Calculated properties

With r2SCAN+D3(BJ), we obtain for rhombohedral TiAsPS6 (space group R3) a formation energy from the elements of -0.63 eV per atom.
With PET-OMat-S (machine-learned potential), we obtain for rock-salt BaTe (space group Fm-3m) a lattice thermal conductivity at 300 K, averaged over x, y and z of 6.166 W/m·K and an isotropic average of the lattice thermal conductivity tensor at 300 K in the absence of isotopic disorder of 6.320 W/m·K.
With DFT-PBEsol, we obtain for cubic BaCaAuP (space group F-43m) a me* of 0.13 m_e.
With DFT-PBEsol, we obtain for hexagonal Pd3Cu2In (space group P-6m2) an elastic stiffness coefficient c33 of 239.2 GPa, an elastic stiffness coefficient c44 of 42.80 GPa, a Drude plasma energy ħω_p averaged over directions of 5.127 eV, an ab-plane unscreened plasma frequency of 5.617 eV, a Drude ħω_p (c-axis component) of 3.971 eV and a ρ × λ (directional average) of 8.585 10⁻¹⁶ Ω m².
With DFT (r2SCAN), we obtain for triclinic CuAgB2Se4 (space group P-1) a formation energy from the elements of -0.13 eV per atom.
With DFT-PBEsol, we obtain for tetragonal BaSnN2 (space group P4/nmm) a wavenumber of the lowest-lying optical phonon at the Brillouin zone centre (negative if imaginary) of 79.29 cm-1.
With PET-OMAD-S (machine-learned potential), we obtain for tetragonal ordered Rb0.5K1.5Se (space group P-4m2) (remark: without LO-TO splitting) an ω_max(Γ) of 131 cm-1.
With r2SCAN+D3(BJ)-ATM, we obtain for cubic ordered Cd0.75Zn0.25O (space group P-43m) (+1% biaxial strain in the (110) plane, other dimensions held) a strain energy of 2.359 meV/atom and an avg. in-plane stress (+ = tension) of 2.488 GPa.
With PET-OMAD-S (machine-learned potential), we obtain for Ge9Si5 (space group R3m) a formation energy from the elements of 0.01 eV per atom.
Calculations on hexagonal WCoP (space group P-62m) with DFT (r2SCAN) yield a density of states within about 0.2 eV of the Fermi energy of 0.587 states/eV per atom.
With DFT-PBEsol, we obtain for rhombohedral TbY2Si6 (space group R-3m) (remark: not the ground state) a B0 of 92 GPa.
With r2SCAN+D4+SOC, we obtain for Ca4AsP11 (space group P1) a calculated minimum direct band gap of 1.492 eV.